Computed values

* OH-saturated 4H-SiC(0001), each outermost Si carrying one OH, ordered monolayer of the aminosilane C11H19NSi (O-H* + R-SiMe2(NMe2) → O-SiMe2R* + HNMe2, R = benzyl), 3.05 molecules/nm², 2 per cell: rev-vdW-DF2 (remark: on the hexagonally stacked one of this polytype's two terraces) mean number of bonds to the surface 1 per molecule, mean bond length from the molecule's Si to the surface's O 1.68 Å